DFT results

crystal & functional & remark & result \\
\hline
non-crystalline Te$_{66}$Si$_{21}$Sb$_{13}$ & r2SCAN with HSE06's shift & a learned potential made the glass & index of refraction at 1550 nm 3.484 \\
non-crystalline Ta$_2$O$_5$-TiO$_2$ (molar ratio 63.9:36.1) & r2SCAN & a learned potential made the glass & static dielectric constant 19.6 \\
non-crystalline Al$_2$O$_3$-Ta$_2$O$_5$-La$_2$O$_3$ (molar ratio 56:32:12) & r2SCAN+rVV10 & a learned potential made the glass & density (d) 5.601 g cm⁻³; elastic modulus 111 GPa; mean number of nearest neighbours around a cation 5.27; mean bond length 1.989 Å; formation energy -3.22 eV/atom \\
amorphous Si81B19 oxide & r2SCAN+rVV10 & a learned potential made the glass & density (d) 2.074 g cm⁻³; elastic modulus 54.6 GPa; mean number of nearest neighbours around a cation 3.81; mean bond length 1.583 Å; formation energy -2.89 eV/atom \\
non-crystalline SnO$_2$-In$_2$O$_3$ (29 mol% In$_2$O$_3$, balance SnO$_2$) & r2SCAN+rVV10 & a learned potential made the glass & density (d) 6.721 g cm⁻³; elastic modulus 124 GPa; mean number of nearest neighbours around a cation 5.88; mean bond length 2.114 Å; formation energy -1.77 eV/atom \\
amorphous Si28Te72 & r2SCAN+rVV10 & a learned potential made the glass & density (d) 4.546 g cm⁻³; elastic modulus 15.3 GPa; mean number of nearest neighbours 2.57; formation energy 0.0227 eV/atom \\
non-crystalline Te$_{52}$As$_{48}$ & HSE06 & a learned potential made the glass & theoretical band gap excluding tail states 1.31 eV \\
non-crystalline Ga$_{30}$Se$_{30}$Ge$_{25}$As$_{15}$ & r2SCAN+rVV10 & a learned potential made the glass & density (d) 5.011 g cm⁻³; elastic modulus 54.2 GPa; mean number of nearest neighbours 3.55; mean bond length 2.473 Å; formation energy -0.243 eV/atom \\
amorphous Zn78Sn22 oxide & r2SCAN with HSE06's shift & a learned potential made the glass & index of refraction at 633 nm 2.091 \\
non-crystalline MgO-Y$_2$O$_3$-HfO$_2$ (molar ratio 60.6:21.2:18.2) & r2SCAN+rVV10 & a learned potential made the glass & density (d) 5.136 g cm⁻³; elastic modulus 123 GPa; mean number of nearest neighbours around a cation 5.45; mean bond length 2.139 Å; formation energy -3.37 eV/atom \\
amorphous W51Y20Zr17Al12 & r2SCAN & a learned potential made the glass & density (d) 10.61 g cm⁻³; mean number of nearest neighbours 12.3; mean bond length 3.056 Å; formation energy 0.240 eV/atom \\
non-crystalline ZrO$_2$-Sc$_2$O$_3$-Ta$_2$O$_5$-Y$_2$O$_3$ (molar ratio 60.1:20.3:12.6:7) & r2SCAN+rVV10 & a learned potential made the glass & density (d) 5.580 g cm⁻³; elastic modulus 116 GPa; mean number of nearest neighbours around a cation 6.19; mean bond length 2.114 Å; formation energy -3.59 eV/atom \\
non-crystalline In$_2$O$_3$-ZnO-HfO$_2$-SnO$_2$ (molar ratio 27.4:33.1:25.5:14) & r2SCAN+rVV10 & a learned potential made the glass & density (d) 7.214 g cm⁻³; elastic modulus 116 GPa; mean number of nearest neighbours around a cation 5.45; mean bond length 2.103 Å; formation energy -2.18 eV/atom \\
amorphous Hf44Zr38Y18 oxide & r2SCAN+rVV10 & a learned potential made the glass & density (d) 7.226 g cm⁻³; elastic modulus 145 GPa; mean number of nearest neighbours around a cation 6.55; mean bond length 2.160 Å; formation energy -3.74 eV/atom \\
non-crystalline Hf$_{0.73}$Al$_{0.27}$O$_{0.93}$N$_{0.62}$ & r2SCAN+rVV10 & a learned potential made the glass & density (d) 8.517 g cm⁻³; elastic modulus 165 GPa; mean number of nearest neighbours around a cation 5.55; mean bond length 2.072 Å; formation energy -2.75 eV/atom \\
non-crystalline SiO$_2$-B$_2$O$_3$-Al$_2$O$_3$-TiO$_2$ (molar ratio 59.8:12.8:9.1:18.3) & r2SCAN with HSE06's shift & a learned potential made the glass & theoretical optical band gap E$_g$ from the Tauc plot 4.42 eV; index of refraction at 633 nm 1.602 \\